Computed values

HSE06 on r2SCAN geometries gives an O atom (bonded to 1 In, 1 Ga and 1 Zn; 3.77 Å from the defect) at an O vacancy holding two H (charge 0; as two H on metals; the missing O was bonded to 1 In and 3 Zn; nearest metals Zn at 1.8 Å, In at 1.9 Å, Zn at 2.0 Å, Zn at 3.2 Å and Zn at 3.2 Å) in amorphous InGaZnO4 of low density (4.75 g/cm³) (remark: such values missed their lab check; a learned potential made the glass; includes a lasting rearrangement of the glass) a quadrupole coupling C_Q of ¹⁷O of 3.94 MHz.

PBEsol ΔSCF on r2SCAN+rVV10 geometries predicts that a surface C atom (bonded to 3 H, and to C of the adsorbate; 1.2 Å above the adsorbate-free surface's top heavy atom) beside reacted acetone (turned into C4H9O (with CH3 from the slab, on Si)) on amorphous SiO2 with 2.1 OSiMe3 and 2.1 OH per nm² (coverage 0.69 per nm²) (remark: its lab check passed, but had no case like this; one small patch, and a learned potential made the glass; the surface is metastable, as it has a lower form; other products may be lower) has a core-level C 1s binding energy (from the vacuum level of the adsorbate-free surface, calibrated to one measured line) of 289.48 eV.

DD-RSH-CAM predicts that C on Zr's site in ZrSiO4 (I41/amd) has a distance from the C atom to its nearest neighbour, O (charge 0) of 1.26 Å, a displacement of the C atom from the lattice site (charge 0) of 1.49 Å, a distance from the C atom to its nearest neighbour, O (charge -1) of 1.36 Å, a displacement of the C atom from the lattice site (charge -1) of 1.20 Å, a distance from the C atom to its nearest neighbour, O (charge -2) of 1.19 Å and a displacement of the C atom from the lattice site (charge -2) of 0.84 Å.

r2SCAN+rVV10 predicts that a free-standing (111)-cut slab of CaF₂-type CeO2 (Fm-3m) containing 6 cation planes (1×2 cell, bare, doped with 2 Y for Ce and 1 O vacancy per 102 Å² cell, dopants in the outermost cation layer) (remark: not checked against measurements) has a mean effective coordination number of Y of 5.85, a mean bond length of Y of 2.277 Å, a mean Bader charge of Y of 2.21 e, a shortest distance from Y to Y of 4.19 Å, a shortest distance from Y to O vacancy of 2.57 Å and a mean change in the bond vectors far from the dopants of 0.00 Å.

dielectric-dependent r2SCAN hybrid on r2SCAN geometries gives substitutional Cr on the Ge site at the 30° Shockley partial dislocation in germanium (Fd-3m, no. 227) (Burgers vector 1/6⟨112⟩, line along ⟨110⟩, glide plane (111), core structure: glide set, with its core atoms paired along the line, one defect per 16.1 Å of line) (remark: the same calculation in r2SCAN missed its lab check in Si; an electronic state is unsure) a binding energy to the dislocation (positive if they attract, charge -1) of 0.82 eV.

harmonic transition-state theory on RPBE//rev-vdW-DF2 predicts that the elementary step SiCHCH2* → CH2CH* + Si* on the Al/Cu-terminated η2-CuAl(001) surface, with cell axes ordered b < c < a has a log10 of the forward rate constant in s⁻¹ (200 °C) of 7.6, a log10 of the forward rate constant in s⁻¹ (300 °C) of 8.6, a log10 of the forward rate constant in s⁻¹ (400 °C) of 9.3 and a log10 of the backward rate constant in s⁻¹ (300 °C, per site at unit coverages) of 6.7.

rev-vdW-DF2 predicts that Al(CH3)3 on the (111) surface of rhodium precovered with 11.9 aluminum atoms per nm² (1.01 nm² cell) (remark: an adsorbed state may be short-lived; the search may have missed a lower arrangement of the layer) has a shortest bond from adsorbate Al to surface Al of 3.05 Å and a longest Al-C bond length within the adsorbate of 2.00 Å.

r2SCAN on HSE06 geometries gives the Y-Y pair (Y_Al–Y_Al) in wurtzite aluminium nitride (charge -1, spin 1/2, about Cs symmetry, nucleus: Al with 4 N at 1.86 to 1.94 Å, 3.08 Å from the atom with the most spin) (remark: the isotropic part lacks core polarization) an isotropic ²⁷Al hyperfine coupling a of 35.9 MHz and an axial ²⁷Al hyperfine coupling b (A∥ = a + 2b) of 9.01 MHz.

rev-vdW-DF2 predicts that the reaction Co(iPr-amd)2(g) + 2 SiH3CH3(g) → CoSi2(s) + 2 HiPr-amd(g) + C2H4(g) + 3 H2(g) (HiPr-amd: N,N'-diisopropylacetamidine, iPr-amd: N,N'-diisopropylacetamidinate) (remark: this method missed its lab check, putting depositions too far uphill) has an electronic reaction energy of -1.81 eV, a reaction free energy with each gas at 1 bar (200 °C) of -3.71 eV, a reaction free energy with each gas at 1 bar (300 °C) of -4.08 eV and a reaction free energy with each gas at 1 bar (400 °C) of -4.46 eV.

r2SCAN on HSE06 geometries gives C on Al's site next to Zr on Al's site in α-Al2O3 (R-3c) (charge +1, spin 1/2, about C3 symmetry, nucleus: O with 1 C at 1.39 Å and 3 Al at 1.96 to 2.21 Å, 1.39 Å from the atom with the most spin, mean of 3 alike) (remark: this charge is never the stable one) a quadrupole coupling eQVzz/h of ¹⁷O of -9.24 MHz and a net spin on the atom (in its Voronoi cell) of 0.062 electrons.

r2SCAN ΔSCF on r2SCAN+rVV10 geometries gives an N atom (bonded to 3 C, and to Hf of the surface) of intact adsorbed NMe3 on bare, unpassivated (-111) surface of the monoclinic polymorph of HfO2 (coverage 0.76 per nm²) (remark: not checked against measurements) a core-level N 1s binding-energy shift (relative to N bonded to 3 C in gaseous NMe3) of 0.78 eV, an initial-state part of the N 1s shift (relative to N bonded to 3 C in gaseous NMe3) of 2.37 eV and a final-state (screening) part of the N 1s shift (relative to N bonded to 3 C in gaseous NMe3) of -1.59 eV.

HSE06//r2SCAN+rVV10 gives the reaction HF(g) → F(surface) + 1/2 H2(g) on initially bare Si(111), with adatoms and rest atoms (2×2), after adsorbing 11.7 F per nm² (1.53 nm² cell) (remark: r2SCAN+rVV10 missed its lab check on metals; a rebuilt layer, which a real surface needn't reach) a mean reaction energy (from zero up to this coverage) of -1.68 eV.

ωB97X-D3(BJ) predicts that gaseous IrH(hfac)(OH)(CO)2 (hfac: hexafluoroacetylacetonate) has a dipole moment of 3.02 D.

DFT-r2SCAN predicts that silicon at the Σ13 (510)[001] symmetric tilt boundary of body-centered cubic W (substituting on the most open W site, one solute atom per 0.77 nm²) (remark: this method missed its lab check) has a segregation energy from a substitutional site in bulk W (negative if bound) of 0.38 eV.

ωB97X-D3(BJ) predicts that the initial complex of Sn(CH3)3Cl with Al(CH3)3 on the gas-phase ligand-exchange pathway to Sn(CH3)4 + Al(CH3)2Cl (singlet) has an entropy at 298 K and 1 bar relative to the separated reactants of -153.3 J/(mol K) and a total Hirshfeld charge on the first reactant's atoms of 0.27 e.

ωB97M-V//ωB97X-D3(BJ) gives the reaction of BCl2CH3 with HCl to form BCl3 and CH4 in the gas phase a reaction enthalpy at 298 K of -59.5 kJ/mol, a Gibbs energy of reaction at 100 °C and 1 bar of -52.6 kJ/mol, a Gibbs energy of reaction at 200 °C and 1 bar of -50.9 kJ/mol, a Gibbs energy of reaction at 300 °C and 1 bar of -49.1 kJ/mol and a Gibbs energy of reaction at 400 °C and 1 bar of -47.3 kJ/mol.

r2SCAN on r2SCAN+rVV10 geometries gives one HCl molecule in amorphous GeSe2 (at one cell's bottleneck, centred 1.99 Å from the nearest atom of the undisturbed glass, closest contact H to Se 2.02 Å) (remark: not checked against measurements; a learned potential made the glass; a lower path may be missing) a barrier to permeation (highest point of the easiest path through the glass, relative to the free gas) of 0.77 eV and a barrier to diffusion (highest point of the easiest path through the glass, relative to the lowest site) of 0.87 eV.

DFT-r2SCAN predicts that a Ga atom (bonded to 4 O; 2.57 Å from the defect) at interstitial H (charge -1; as H on metal; nearest metals Ga at 1.5 Å, Ga at 2.6 Å, Ga at 2.9 Å, In at 2.9 Å and Ga at 3.0 Å) in amorphous indium gallium oxide with an atomic In:Ga ratio of 1:1 (remark: not checked against measurements; a learned potential made the glass; usually not the lowest form at this charge; includes a lasting rearrangement of the glass; without the cell's charged background, about 0.2 eV higher per unit of positive charge; with the core hole its sign may differ) has an initial-state Ga 1s binding-energy shift (relative to its element's mean in the defect-free film) of -0.40 eV and an initial-state Ga 1s binding-energy shift (relative to the same atom without the defect) of 0.00 eV.

DFT-r2SCAN gives an O atom (bonded to 1 In, 1 Ga and 2 Zn; 2.99 Å from the defect) at an O vacancy holding one H (charge +1; as H on metal; the missing O was bonded to 1 In and 2 Ga; nearest metals Ga at 1.6 Å, Ga at 2.8 Å, In at 2.8 Å, In at 2.9 Å and Zn at 3.2 Å) in amorphous phase of In-Ga-Zn-O with 1:2:1 cation stoichiometry (remark: such values missed their lab check; a learned potential made the glass) a quadrupole coupling C_Q of ¹⁷O of -2.07 MHz and a field-gradient asymmetry η of 0.88.

r2SCAN on HSE06 geometries gives the Si-Be pair (Si_C–Be_C) in cubic diamond (carbon) (charge -1, spin 1/2, about C3v symmetry, nucleus: C with 4 C at 1.53 to 1.56 Å, 3.77 Å from the atom with the most spin, mean of 3 alike) a net spin on the atom (in its Voronoi cell) of 0.025 electrons.

optB86b-vdW predicts that a GaSe-supported HfSSe layer (Se-Hf-S bottom to top) in AbbA BaC registry (sites lettered from the bottom, anions in capitals, strained to a common lattice) (remark: not checked against measurements; sensitive to the choice of valence shells) has an interlayer spacing between the facing atomic planes of 3.225 Å.

TASK gives a gallium vacancy near the interface of HfO2 with the (0001) surface of GaN (3.5 Å into the GaN from interface 1, the Ga face, (0001), of GaN against HfO2, at a site bonded to 4 N) (remark: one site in one model; the same calculation in HSE06 missed its lab check) an effective correlation energy U (charge -2) of 0.52 eV.

rev-vdW-DF2 predicts that c-[C(O)CCCHCHCH]* → CCCHCHCHCO* on Ir(100) (remark: not checked against measurements) has a reaction energy (each species adsorbed separately) of -0.73 eV.

r2SCAN+rVV10 predicts that the reaction LaCl3* + PMe3(g) → LaCl3(PMe3)* at a top La atom (originally bonded to 6 O) on pristine hexagonal La2O3(0001) (1.20 nm² cell) (remark: not checked against measurements; a state may be metastable) has a reaction energy of the ligand's uptake of -0.46 eV.